{"formula": "Li3Mn4PaO12", "sg": "#204", "xc": "r2SCAN+U", "n(Mn 3d) per atom summed over filled states": 4.8, "manganese 3d band centre (filled states only, valence band top at zero) [eV]": -3.92, "n(Pa 6d) per atom summed over filled states": 1.5, "protactinium 6d band centre (filled states only, valence band top at zero) [eV]": -3.64, "n(Pa 5f) per atom summed over filled states": 1.4, "protactinium 5f band centre (filled states only, valence band top at zero) [eV]": -2.22}
{"formula": "LaSc3S6", "sg": "P21/m", "xc": "r²SCAN", "n(La 5d) per atom summed over filled states": 1.8, "n(La 4f) per atom summed over filled states": 0.2, "lanthanum 4f band centre (filled states only, valence band top at zero) [eV]": -1.91, "n(Sc 3d) per atom summed over filled states": 1.6, "n(S 3p) per atom summed over filled states": 4.8, "sulfur 3p band centre (filled states only, valence band top at zero) [eV]": -2.52}
{"formula": "Cu4TeSe2S", "sg": "I-4", "xc": "r²SCAN", "n(Se 4p) per atom summed over filled states": 4.8, "occupied Se 4p band centre relative to EF [eV]": -3.23, "n(S 3p) per atom summed over filled states": 4.9, "occupied S 3p band centre relative to EF [eV]": -3.63}
{"formula": "YSc3(BO3)4", "sg": "R32", "xc": "r²SCAN", "n(O 2p) per atom summed over filled states": 5.0, "oxygen 2p band centre (filled states only, valence band top at zero) [eV]": -2.71}
{"formula": "NiRhZnGe", "sg": "#119", "xc": "r²SCAN", "n(Ni 3d) per atom summed over filled states": 9.0, "occupied Ni 3d band centre relative to EF [eV]": -2.14, "n(Rh 4d) per atom summed over filled states": 8.6, "occupied Rh 4d band centre relative to EF [eV]": -3.14, "n(Zn 3d) per atom summed over filled states": 10, "occupied Zn 3d band centre relative to EF [eV]": -7.95}
{"formula": "Mg3PdIn3Ge2", "sg": "P-62m", "xc": "r²SCAN", "n(Pd 4d) per atom summed over filled states": 9.4, "occupied Pd 4d band centre relative to EF [eV]": -3.81, "n(In 5s) per atom summed over filled states": 1.2, "occupied In 5s band centre relative to EF [eV]": -6.16, "n(In 5p) per atom summed over filled states": 2.4, "occupied In 5p band centre relative to EF [eV]": -3.84}
{"formula": "NiSO4", "sg": "Pmn21", "xc": "r2SCAN+U", "n(Ni 3d) per atom summed over filled states": 8.2, "nickel 3d band centre (filled states only, valence band top at zero) [eV]": -2.53, "n(S 3p) per atom summed over filled states": 1.2, "sulfur 3p band centre (filled states only, valence band top at zero) [eV]": -6.44, "n(O 2p) per atom summed over filled states": 4.9, "oxygen 2p band centre (filled states only, valence band top at zero) [eV]": -3.25}
{"formula": "K2Mg2Be3F12", "sg": "P213", "xc": "r²SCAN", "n(K 3p) per atom summed over filled states": 6.0, "potassium 3p band centre (filled states only, valence band top at zero) [eV]": -9.57, "n(F 2p) per atom summed over filled states": 5.7, "fluorine 2p band centre (filled states only, valence band top at zero) [eV]": -1.48}